Calculated properties

| formula | system | method | E_mix (reference: SiP and SiAs sheets of the same type) [meV per atom] |
|---|---|---|---|
| Si3AsP2 | sheet | GGA-PBEsol | 4.475 |